Simulation summary

wurtzite GaN [P63mc], Sc on Ga's site next to a vacancy of Ga, charge 0, spin 3/2, about Cs symmetry, nucleus: Ga with 4 N at 1.92 to 1.94 Å, 3.9 Å from the atom with the most spin, mean of 2 alike by DFT-HSE06 (remark: the isotropic part lacks core polarization) → ⁶⁹Ga A-tensor eigenvalue of least magnitude -32.0 MHz, intermediate-magnitude principal value of the ⁶⁹Ga hyperfine tensor -32.2 MHz, largest-magnitude principal value of the ⁶⁹Ga hyperfine tensor -33.0 MHz
bare Cu(110), reaction N2H4 → NHNH2* + H* (dissociative adsorption), 1.08 nm² cell by transition-state theory on RPBE//r2SCAN+rVV10 (remark: r2SCAN+rVV10 missed its lab check on barriers) → decadic logarithm of the rate per available site in 1/s, from the gas phase over the barrier, at 1 Torr and 300 °C -3.8, decadic logarithm of the rate per available site in 1/s, from the gas phase over the barrier, at 1 Torr and 400 °C -3.0, log10 of the rate constant in s⁻¹ from the adsorbed state at 100 °C -0.1, log10 of the rate constant in s⁻¹ from the adsorbed state at 200 °C 2.6, log10 of the rate constant in s⁻¹ from the adsorbed state at 300 °C 4.5, log10 of the rate constant in s⁻¹ from the adsorbed state at 400 °C 5.8
Sb adatom on single-layer 1T-HfS2 by r2SCAN+rVV10 (remark: this method missed its lab check on barriers; may depend on the cell and k-mesh) → Ea for hopping along the fast-diffusion direction 0.215 eV
the reaction CH3CCHC(CH2)O* → CH2C(O)CHC* + CH3* on Al-terminated Ni2Al3(10-11) by optB88-vdW//rev-vdW-DF2 (remark: the same calculation in rev-vdW-DF2 missed its lab check) → activation barrier relative to the adsorbed reactant 0.96 eV
zircon (ZrSiO4), vacancy-P pair (v(Si)–P(Si)), charge 0, spin 1/2, about Cs symmetry, nucleus: P with 4 O at 1.53 to 1.55 Å, part of the defect, 3.4 Å from the atom with the most spin by r2SCAN on HSE06 geometries → N↑ − N↓ in the atom's Voronoi cell 0.000 electrons
B4 zinc(II) oxide, substitutional Sb on the Zn site, net spin 1 μB at charge +2 and 0 μB at charge +1 by DFT-HSE06 (remark: one charge is never the lowest (negative U)) → ε(2+/+) − Ev 1.38 eV, Ec − ε(2+/+) 1.17 eV
HfSiO4 [I41/amd], Sb on Hf's site, charge -2, spin 1/2, about D2d symmetry, nucleus: Sb with 4 O at 2.25 Å, part of the defect and with the most spin by DD-PBE0 on HSE06 geometries (remark: this charge is never the stable one; the isotropic part lacks core polarization) → ¹²¹Sb isotropic hyperfine parameter a -754 MHz, axial component (A∥ − A_iso)/2 of the antimony-121 hyperfine tensor 629 MHz
the gas-phase ligand exchange Cu(acac)2 + Al(CH3)3 → Cu(acac)(CH3) + Al(acac)(CH3)2, acac: acetylacetonate by PW6B95-D3(BJ)//ωB97X-D3(BJ) (remark: not checked against measurements) → 298 K reaction enthalpy -93.6 kJ/mol
hydroxylated m-ZrO2(-111) slab with 4.5 bridge-bonded OH per nm² of surface, surface O atom (bonded to 2 Zr; accepting an H bond from N; 0.4 Å below the adsorbate-free surface's top heavy atom) beside reacted Hf(NEt2)4 (turned into C16H41HfN4 (with H from the slab, on O)), coverage 0.56 per nm² by r2SCAN on r2SCAN+rVV10 geometries (remark: other products may be lower) → ground-state partial charge on O from Bader analysis -1.25 e, Q_Bader of O (final state, incl. core-hole charge) -0.78 e
amorphous indium-zinc oxide (1:3 In:Zn), O atom (bonded to 1 In and 3 Zn; 3.28 Å from the defect) (the higher in shift of 2 such) at an O vacancy with one H 3.7 Å away (charge -1; as H on metal; the missing O was bonded to 4 Zn; the metals nearest to the vacant site are Zn at 1.3 Å, Zn at 1.7 Å, Zn at 1.7 Å, Zn at 2.8 Å and In at 3.3 Å) by DFT-r2SCAN (remark: not checked against measurements; a learned potential made the glass; it may ionize in a larger cell; metals trap two of the electrons, and in HSE06 such forms are almost never as stable as charge +1; includes a lasting rearrangement of the glass; without the cell's charged background, about 0.2 eV higher per unit of positive charge; with the core hole its sign may differ) → initial-state O 1s core-level shift (CLS) from the mean O binding energy in the defect-free film -0.37 eV, initial-state O 1s core-level binding energy shift relative to the same atom in the defect-free structure -0.22 eV
clean anatase TiO2(101), C atom (bonded to 3 H and C) of intact adsorbed EtCOOH, coverage 0.86 per nm² by r2SCAN+rVV10 → C–H bond length 1.09 Å, length of the C–C bond 1.53 Å, height z (z = 0 at the top heavy atom of the adsorbate-free surface) 2.4 Å
reaction Ru(dmpd)2(g) + 7/6 O2(g) → Ru(s) + 11/6 Hdmpd(g) + 7/6 CO2(g), Hdmpd: 2,4-dimethyl-1,3-pentadiene, dmpd: 2,4-dimethylpentadienyl by rev-vdW-DF2 (remark: this method missed its lab check, putting depositions too far uphill) → electronic energy change of the reaction, ΔE -5.64 eV, Gibbs reaction energy at 200 °C, all gases at 1 bar each -6.61 eV, Gibbs reaction energy at 300 °C, all gases at 1 bar each -6.81 eV, Gibbs reaction energy at 400 °C, all gases at 1 bar each -7.02 eV
InGaZnO4 [P2/m], Al on Ga's site next to interstitial O, with its cations ordered, net spin 1 μB at charge +1 and 0 μB at charge 0 by DD-r2SCAN → mass-weighted displacement ΔQ between charge states +1 and 0 3.07 amu^½ Å, maximum atomic displacement between charge states +1 and 0 0.14 Å
surface step MoCl4* + SiH3* → MoCl3* + SiH3Cl* on the silicon-terminated (110) face of Mo5Si3 by harmonic transition-state theory on r2SCAN+rVV10//rev-vdW-DF2 (remark: the same calculation in rev-vdW-DF2 missed its lab check on barriers; a bond is so stretched that an adsorbate may be little more than its pieces; the barrier may be far too high, as the path may not begin at the reactant's lowest pose; the path may not begin at the reactant's pose) → log10 k_fwd (s⁻¹ per site, unit coverages) at 200 °C -0.9, log10 k_fwd (s⁻¹ per site, unit coverages) at 300 °C 1.6, log10 k_fwd (s⁻¹ per site, unit coverages) at 400 °C 3.3
rhombohedral BTO, substitutional Rh on the Ba site by DFT-r2SCAN → shortest Rh–O separation, defect charge -1 2.06 Å, Rh off-site displacement, q = -1 1.60 Å
gas-phase dissociative electron attachment e⁻ + ScCl2(NMe2) → ScCl(NMe2)⁻ + Cl by CCSD(T)//ωB97X-D3(BJ) (remark: not checked against measurements; spin-contaminated) → 0 K thermochemical threshold energy 4.39 eV